DFT (LDA) predicts that Bi3 Cd2 Na3 (space group Cmcm) has a density of 6.73 g/cm³ and a states at Fermi level of 0.128 per eV per atom.
DFT-r2SCAN predicts that Ce1 Ge1 Ir1 (space group Pnma) has a density of 11.44 g/cm³, a cohesive energy of 5.90 eV/atom and a states at Fermi level of 0.75 per eV per atom.